Calculated properties

crystal & case & theory & remark & lower limit of log10 of the uptake rate on Ru(0001) divided by that on uncovered Al$_{2}$O$_{3}$ at 250 °C & lower limit of log10 of the uptake rate on Ru(0001) divided by that on uncovered Al$_{2}$O$_{3}$ at 350 °C & upper limit of log10 of the precursor uptake rate on Ru(0001) divided by that on the bare Al$_{2}$O$_{3}$ surface at 250 °C & upper limit of log10 of the precursor uptake rate on Ru(0001) divided by that on the bare Al$_{2}$O$_{3}$ surface at 350 °C \\
\hline
bare ruthenium (0001) vs. bare amorphous Al$_{2}$O$_{3}$ & initial uptake of bis(cyclopentadienyl)ruthenium with no inhibitor, P$_{prec}$ = 10 Pa & transition-state theory on r2SCAN+rVV10 (no better than guessing on published processes) & this method missed its lab check on sticking probabilities; first steps on ideal surfaces, not a film's selectivity; one patch of a glass that a learned potential made; the limits are for a further step that takes 1 s or no time; this approach missed its lab check on selectivity; uptake on Ru(0001) may be too high; uptake on bare Al2O3 may be too low & 17.6 & 15.2 & 20.5 & 19.9 \\